DFT results

TaAu2Cu (space group P4/mmm) | PBEsol | bulk modulus: 191 GPa
KAlSeS (space group C2) | PET-OMat-S (machine-learned potential) | bulk modulus: 14 GPa
SrMgPdSi₂ (space group I4̄m2, #119) | SevenNet-0 (machine-learned potential) | bulk modulus: 72 GPa
Ca₅YAg₃ (space group Amm2, #38) | PET-OMat-S (machine-learned potential) | bulk modulus: 32 GPa
LaCuO₃ (space group P2₁/c, #14) | SevenNet-0 (machine-learned potential) | bulk modulus: 43 GPa
tetragonal SiS2 (space group I-42d) | MACE-MPA-0 (machine-learned potential) | bulk modulus: 26 GPa
Al₄NP₃ (space group R3m, #160) | r2SCAN | bulk modulus: 102 GPa
MgAu6Zn5 (space group Immm) | PBEsol | bulk modulus: 132 GPa
MgMo₄Ir₅ (space group P4/mmm, #123) | SevenNet-l3i5 (machine-learned potential) | bulk modulus: 243 GPa
Ti₃Si₅Ge (space group C2, #5) | PET-MAD-S 1.6 (machine-learned potential) | bulk modulus: 130 GPa
HfAuAg (space group P4/nmm, #129) | PBEsol | bulk modulus: 142 GPa
Rb₂TeCl₄I₂ (space group I4/m, #87) | LDA | bulk modulus: 24 GPa